Simulation summary

brannerite-type ZnV$_2$O$_6$ was studied in r²SCAN+rVV10, where its energy of formation equals -2.4 eV/atom. Within r²SCAN+rVV10, Sc2TiN3 (P-3m1) is found to have an energy of formation of -2.2 eV/atom. Within DFT-r2SCAN, triclinic Sr$_3$Ge$_2$B$_6$O$_{16}$ (P-1) is found to have an energy of formation of -2.7 eV/atom. Within DFT-r2SCAN, Ta4Ni2C (Fd-3m) is found to have an energy of formation of -0.5 eV/atom. Within DFT-r2SCAN, hexagonal MnPtGa is found to have an energy of formation of -0.7 eV/atom. Within r²SCANh, YZr5N4 (C2/m) is found to have an energy of formation of -1.6 eV/atom. Within r²SCAN+rVV10, tetragonal AgCu$_2$AsTe$_4$ (I-42m) is found to have an energy of formation of 0.0 eV/atom. SrMg2Ga2N4 (P4/m) was studied in DFT-HSE06, where its energy of formation equals -0.7 eV/atom. orthorhombic TlGd$_2$CuSe$_4$ (Cmcm) was studied in r²SCAN+rVV10, where its energy of formation equals -1.5 eV/atom. Within r²SCAN+rVV10, monoclinic Sr$_2$Al$_2$SiO$_7$ (P2$_1$) is found to have an energy of formation of -3.4 eV/atom. As measured, Sr2Al2SiO7 (P-421m) has a formation enthalpy of -3.4035 eV/atom (298 K). monoclinic YSc$_3$Ni$_4$ (P2$_1$/m) was studied in DFT-r2SCAN, where its energy of formation equals -0.4 eV/atom. Ni2Ir (Immm) was studied in r²SCAN+rVV10, where its energy of formation equals 0.0 eV/atom. cubic Gd$_3$TlO (Pm-3m) was studied in DFT-r2SCAN, where its energy of formation equals -1.5 eV/atom. Within r²SCAN+rVV10, rhombohedral SrBi$_2$Te$_4$ (R-3m) is found to have an energy of formation of -0.7 eV/atom. Mg2RuZn3 (R-3m) was studied in DFT-r2SCAN, where its energy of formation equals -0.2 eV/atom. rhombohedral Rb$_2$Sn$_2$O$_3$ (R-3m) was studied in r²SCAN+rVV10, where its energy of formation equals -1.6 eV/atom. orthorhombic ScOsSi (Pnma) was studied in DFT-r2SCAN, where its energy of formation equals -0.8 eV/atom. Within DFT-r2SCAN, orthorhombic MnFeGa$_2$ (Pmmm) is found to have an energy of formation of -0.2 eV/atom. Within DFT-r2SCAN, monoclinic ZrNb$_4$ (C2/m) is found to have an energy of formation of 0.1 eV/atom. rhombohedral LaHBr (R-3m) was studied in r²SCAN+D4, where its energy of formation equals -1.5 eV/atom. Au2Be (I4/mmm) was studied in DFT-r2SCAN, where its energy of formation equals -0.1 eV/atom. Within DFT-HSE06, triclinic K$_2$LiTa$_6$O$_{12}$(PO$_4$)$_3$ (P1) is found to have an energy of formation of -2.8 eV/atom. Within r²SCAN+rVV10, monoclinic Ag$_2$Al$_2$Se$_3$S (C2) is found to have an energy of formation of -0.8 eV/atom. orthorhombic ZrFeP (Pnma) was studied in r²SCAN+rVV10, where its energy of formation equals -1.0 eV/atom.